Within optB88-vdW//r2SCAN+rVV10, the reaction [CH3S]* + Ru(EtCp)2 → EtCp* + [CH3S]Ru(EtCp) (Ru(EtCp)2 = bis(ethylcyclopentadienyl)ruthenium) at a full inhibitor layer of methanethiol (bound by MeSH → CH3S* + ½ H2; 6.3 per nm²) on Ru(0001) (clean surface) (simulation cell cross-section 1.57 nm²) (remark: not checked against measurements) is found to have an energy of the separated products relative to the separated reactants of 3.51 eV.
Within RPBE//rev-vdW-DF2, the reaction C6H6* → CHCHCHCHCHCH* on Mo(110) (remark: not checked against measurements) is found to have an energy change of the surface reaction, each species adsorbed on its own of -0.07 eV.